Simulation summary

cubic K$_{2}$CaOsO$_{6}$ (Fm$\bar{3}$m, No. 225)
functional: r²SCAN+U
calculated E$_{g}$: 1.16 eV